Computed values

- ordered Hf₀.₅Zr₀.₅O₂ (Pc, monoclinic), C-vacancy pair (C_O–Va_O), polar orthorhombic phase, Hf and Zr in alternate (001) planes, charge +3, at a 3-fold site of O, C1 symmetry, local vibrational mode: the only one, mainly a stretch of O-C: DFT-r2SCAN fractional contribution of the defect's carbon atom to the kinetic energy of the mode 0.63, fraction of the mode's kinetic energy on one O atom 1.41 Å from the defect C atom 0.35
- wurtzite AlN (P6₃mc, hexagonal), B-Ga pair (B_Al–Ga_Al), charge +1, C1 symmetry, local vibrational mode: the highest of 2: DFT-r2SCAN fractional contribution of the defect's boron atom to the kinetic energy of the mode 0.60, fraction of the mode's kinetic energy on one N atom 1.52 Å from the defect B atom 0.17, kinetic energy distribution (KED) fraction for the more strongly contributing of 2 N atoms located 1.53 Å from the defect B 0.05, fraction of the mode's kinetic energy on an N atom 1.53 Å from the defect's B (smaller fraction of 2 such atoms) 0.04, polar angle θ of the displacement relative to c (defect B) 66 °
- diamond-cubic Ge, N-O pair (N_Ge–Oᵢ), at the measured lattice, charge 0, C1 symmetry, local vibrational mode: the highest of 4, an asymmetric Ge-O-Ge stretch: DFT-r2SCAN (remark: the cell may be too small) fractional contribution of the defect's oxygen atom to the kinetic energy of the mode 0.90, mode KE fraction on one Ge (1.76 Å from defect O) 0.05, mode KE fraction on one Ge (1.80 Å from defect O) 0.03, tilt of the defect O atom's oscillation direction away from ⟨111⟩ 2 °
- cubic Y₂O₃ (Ia-3, cubic), F-H pair (F_O–Hᵢ), charge 0, C1 symmetry, local vibrational mode: the 3rd highest of 3: DFT-r2SCAN fractional contribution of the defect's hydrogen atom to the kinetic energy of the mode 0.95, tilt of the defect H atom's oscillation direction away from ⟨111⟩ 10 °
- zincblende GaP, Mg-O pair (Mg_Ga–O_P), charge -2, Cs symmetry, local vibrational mode: the 4th highest of 4, in a phonon gap: DFT-r2SCAN fractional contribution of the defect's magnesium atom to the kinetic energy of the mode 0.15, mode KE fraction on one P at 2.59 Å from defect Mg (higher of 2 values) 0.13, kinetic energy fraction of the mode localized on the smaller contributor of the 2 P neighbors at 2.59 Å from the defect Mg 0.13, mode KE fraction on one Ga at 1.91 Å from defect O (higher of 2 values) 0.09, kinetic energy fraction of the mode localized on the smaller contributor of the 2 Ga neighbors at 1.91 Å from the defect O 0.09, fractional contribution of the defect's oxygen atom to the kinetic energy of the mode 0.04
- zincblende GaAs, O-vacancy pair (O_As–Va_Ga), charge -2, C3v symmetry, local vibrational mode: the only one, 2-fold degenerate: DFT-r2SCAN (remark: the cell may be too small) fractional contribution of the defect's oxygen atom to the kinetic energy of the mode 0.92, fraction of the mode's kinetic energy on a Ga atom 2.01 Å from the defect's O atom (largest fraction among 3 such atoms) 0.02, 2nd highest kinetic energy distribution (KED) fraction among the 3 gallium atoms 2.01 Å from the defect's oxygen 0.02, 3rd largest fractional contribution to the mode kinetic energy among the 3 Ga neighbors 2.01 Å away from the O of the defect 0.02
- wurtzite ZnO (P63mc), Al on Zn's site next to Cu on Zn's site, charge +1, Cs symmetry, local vibrational mode: the 3rd highest of 7, mainly a stretch of O-Al: DFT-r2SCAN fractional contribution of the defect's aluminum atom to the kinetic energy of the mode 0.38, fraction of the mode's kinetic energy on one O atom 1.80 Å from the defect Al atom 0.33, kinetic energy distribution (KED) fraction for the more strongly contributing of 2 O atoms located 1.79 Å from the defect Al 0.13, fraction of the mode's kinetic energy on an O atom 1.79 Å from the defect's Al (smaller fraction of 2 such atoms) 0.09, polar angle θ of the displacement relative to c (defect Al) 89 °
- o-HfO₂ (Pca2₁, orthorhombic), Ti-H pair (Ti_Hf–Hᵢ), charge 0, C1 symmetry, local vibrational mode: the 3rd highest of 3, a bend or wag of H across its bond to O: DFT-r2SCAN (remark: may lie within the host's longitudinal optical band) fractional contribution of the defect's hydrogen atom to the kinetic energy of the mode 0.68, fraction of the mode's kinetic energy on one O atom 0.97 Å from the defect H atom 0.07
- 3C-SiC (F-43m), interstitial C, 3C polytype, charge +2, D2d symmetry, local vibrational mode: the highest of 2, mainly a stretch of C-C: DFT-r2SCAN fractional contribution of the defect's carbon atom to the kinetic energy of the mode 0.50, fractional contribution to the mode kinetic energy from one C neighbor 1.26 Å from the defect's C 0.50, tilt of the defect C atom's oscillation direction away from ⟨100⟩ 1 °
- tetragonal SrTiO3 (I4/mcm), interstitial H, charge +1, C1 but nearly C2v symmetry, local vibrational mode: the highest of 2, mainly a stretch of O-H: DFT-r2SCAN (remark: the perfect host has unstable modes in r2SCAN) fractional contribution of the defect's hydrogen atom to the kinetic energy of the mode 0.94, fraction of the mode's kinetic energy on one O atom 0.97 Å from the defect H atom 0.06, polar angle θ of the displacement relative to c (defect H) 88 °
- molybdenite (MoS₂) (P6₃/mmc, hexagonal), N-Re pair (N_S–Re_Mo), 2H polytype, at the measured lattice, charge 0, Cs symmetry, local vibrational mode: the highest of 4: DFT-r2SCAN fractional contribution of the defect's nitrogen atom to the kinetic energy of the mode 0.89, polar angle θ of the displacement relative to c (defect N) 18 °
- hexagonal La₂O₃, N-Si pair (N_O–Si_La), charge 0, at a 4-fold site of O, C1 but nearly Cs symmetry, local vibrational mode: the 5th highest of 5: DFT-r2SCAN (remark: may lie within the host's longitudinal optical band) fraction of the mode's kinetic energy on one O atom 1.70 Å from the defect Si atom 0.39, fractional contribution of the defect's nitrogen atom to the kinetic energy of the mode 0.12, fractional contribution of the defect's silicon atom to the kinetic energy of the mode 0.09, kinetic energy distribution (KED) fraction for the more strongly contributing of 2 O atoms located 1.68 Å from the defect Si 0.08, fraction of the mode's kinetic energy on an O atom 1.68 Å from the defect's Si (smaller fraction of 2 such atoms) 0.07
- α-Al2O3 (R-3c), C on O's site next to C on O's site, charge +1, C1 symmetry, local vibrational mode: the only one, mainly a stretch of C-C: DFT-r2SCAN E_kin(atom)/E_kin(mode) for the other of the two C atoms in the defect 0.51, kinetic energy distribution (KED) fraction for one of the two C atoms in the defect 0.49, vibration angle from the c-axis for the other defect C atom 41 °
- zircon-type HfSiO₄, B-La pair (B_Si–La_Hf), charge 0, Cs symmetry, local vibrational mode: the 2nd highest of 3: DFT-r2SCAN (remark: may lie within the host's longitudinal optical band) fractional contribution of the defect's boron atom to the kinetic energy of the mode 0.44, kinetic energy distribution (KED) fraction for the more strongly contributing of 2 O atoms located 1.38 Å from the defect B 0.13, fraction of the mode's kinetic energy on an O atom 1.38 Å from the defect's B (smaller fraction of 2 such atoms) 0.13, fraction of the mode's kinetic energy on one O atom 1.50 Å from the defect B atom 0.03, polar angle θ of the displacement relative to c (defect B) 10 °
- zinc-blende InP (F-43m), O on P's site next to O on P's site, charge +2, C2v symmetry, local vibrational mode: the 4th highest of 6, shared by the defect's O and O: DFT-r2SCAN (remark: the structure may be metastable in r2SCAN) kinetic energy distribution (KED) fraction for one of the two O atoms in the defect 0.47, E_kin(atom)/E_kin(mode) for the other of the two O atoms in the defect 0.44, angular deviation from ⟨110⟩ of the motion of one atom of the defect's oxygen pair 2 °